Computed values

DFT-r2SCAN predicts that InGa3AlAs3Sb2 in Cm has an energy of mixing ΔE_mix (reference states: Ga4AlAs3Sb2 and In4AlAs3Sb2, both in space group R3m) of 9.355 meV atom⁻¹.
DFT-PBEsol gives In3GaAlAs3Sb2 in Cm an energy of mixing ΔE_mix (reference states: Ga4AlAs3Sb2 and In4AlAs3Sb2, both in space group R3m) of 6.930 meV atom⁻¹.